{"formula": "Na3CoO3", "sg": "P-1", "case": "(001) surface, ending in Na over O, from the bulk band edges", "xc": "r2SCAN+U", "EA [eV]": 2.36}
{"formula": "Mg3Te4Zn", "sg": "P-43m, No. 215", "case": "(100) surface plane, outermost layer a half-occupied layer of Mg, subsurface 2 Te, from the bulk band edges", "xc": "HSE06", "EA [eV]": 4.39}
{"formula": "diarsenic pentoxide (As2O5)", "sg": "P41212, No. 92", "case": "substitutional C on the O site (C(O)), crystallographic site 8b, atomic coordinates (0.02, 0.76, 0.67)", "xc": "r2SCAN with HSE06 band edges", "remark": "further charges may be stable", "transition level ε(0/-2) measured from the VBM [eV]": 3.10, "transition level ε(0/-2) measured down from the CBM [eV]": 0.59}
{"formula": "Sr2Pt2In", "sg": "C2/c", "case": "(001) surface, ending in half a plane of In over Sr", "xc": "r2SCAN", "mean surface energy γ [J m-2]": 0.89, "average tensile surface stress (τ_11 + τ_22)/2 [N/m]": 1.2}